{"formula": "monoclinic ZrO2", "sg": "P21/c", "case": "Cl on O's site next to a vacancy of O, charge +2, spin 1/2, on the O site with 3 Zr at a mean 2.09 Å and the O site with 3 Zr at a mean 2.09 Å, about C1 symmetry, nucleus: O with 3 Zr at 2.10 to 2.14 Å, 4.71 Å from the atom with the most spin", "xc": "HSE06 hybrid DFT", "Np↑ − Np↓ in the atom's PAW sphere [electrons]": 0.014}
{"formula": "ordered Hf0.5Zr0.5O2", "sg": "Pc", "case": "Sr–Sc defect pair (SrHf–ScHf), polar orthorhombic phase, Hf and Zr in alternate (001) planes, charge 0, spin 1/2, about C1 symmetry, nucleus: O with 1 O at 2.08 Å, 1 Hf at 2.10 Å, 1 Zr at 2.12 Å and 1 Sr at 2.32 Å, with the most spin", "xc": "HSE06 hybrid DFT", "remark": "a lower, rearranged state exists", "Np↑ − Np↓ in the atom's PAW sphere [electrons]": 0.521}
{"formula": "α-Al2O3", "sg": "R-3c", "case": "La on Al's site next to interstitial Cu, charge 0, spin 1/2, about C1 symmetry, nucleus: O with 4 Al at 1.85 to 1.99 Å, 2.4 Å from the atom with the most spin", "xc": "HSE06 hybrid DFT", "remark": "this charge is never the stable one", "Np↑ − Np↓ in the atom's PAW sphere [electrons]": 0.035}
{"formula": "HfO2", "sg": "Pca21", "case": "Al on Hf's site next to Ta on Hf's site, charge +1, spin 1/2, about C1 symmetry, nucleus: O with 1 Al at 1.96 Å and 2 Hf at 2.04 to 2.17 Å, 2.4 Å from the atom with the most spin", "xc": "HSE06 hybrid DFT", "remark": "the electron may be partly the host's own", "Np↑ − Np↓ in the atom's PAW sphere [electrons]": 0.131}
{"formula": "α-quartz SiO2", "sg": "P3_221", "case": "Ga–As defect pair (GaSi–AsSi), charge -1, spin 1/2, about C1 symmetry, nucleus: O with 1 Si at 1.62 Å and 1 As at 1.75 Å, 1.75 Å from the atom with the most spin", "xc": "HSE06 hybrid DFT", "remark": "this charge is never the stable one", "Np↑ − Np↓ in the atom's PAW sphere [electrons]": 0.029}
{"formula": "AlN", "case": "Si–Mg defect pair (SiAl–MgAl), charge +1, spin 1/2, about C1 symmetry, nucleus: N with 3 Al at 1.90 to 1.91 Å and 1 Mg at 2.24 Å, with the most spin", "xc": "HSE06 hybrid DFT", "Np↑ − Np↓ in the atom's PAW sphere [electrons]": 0.432}
{"formula": "h-BN", "sg": "P6_3/mmc", "case": "C–Al defect pair (CB–AlB), at the measured lattice, charge 0, spin 1/2, about C1 symmetry, nucleus: N with 1 C at 1.43 Å and 2 B at 1.45 to 1.49 Å, 1.43 Å from the atom with the most spin", "xc": "HSE06 hybrid DFT", "Np↑ − Np↓ in the atom's PAW sphere [electrons]": -0.007}
{"formula": "zircon-type HfSiO4", "case": "Si–Si defect pair (SiHf–SiHf), charge -1, spin 1/2, about C1 symmetry, nucleus: O with 2 Si at 1.68 to 1.79 Å and 1 Hf at 2.27 Å, 1.79 Å from the atom with the most spin", "xc": "HSE06 hybrid DFT", "remark": "this charge is never the stable one", "Np↑ − Np↓ in the atom's PAW sphere [electrons]": 0.038}
{"formula": "α-quartz GeO2", "case": "vacancy–Al defect pair (VO–AlGe), charge 0, spin 1/2, about C1 symmetry, nucleus: O with 2 Ge at 1.74 to 1.76 Å, 1.76 Å from the atom with the most spin", "xc": "HSE06 hybrid DFT", "Np↑ − Np↓ in the atom's PAW sphere [electrons]": 0.056}
{"formula": "cubic Y2O3", "sg": "Ia-3", "case": "Al on Y's site next to a vacancy of O, charge +1, spin 1/2, on the Y site with 6 O at a mean 2.28 Å, about C1 symmetry, nucleus: O with 4 Y at 2.20 to 2.36 Å, 6.09 Å from the atom with the most spin", "xc": "HSE06 hybrid DFT", "Np↑ − Np↓ in the atom's PAW sphere [electrons]": 0.006}
{"formula": "hexagonal La2O3", "sg": "P-3m1", "case": "Ge–Al defect pair (GeLa–AlLa), charge 0, spin 1/2, about C1 symmetry, nucleus: O with 5 La at 2.43 to 2.80 Å, 3.11 Å from the atom with the most spin, mean of 2 alike", "xc": "HSE06 hybrid DFT", "remark": "this charge is never the stable one", "Np↑ − Np↓ in the atom's PAW sphere [electrons]": 0.025}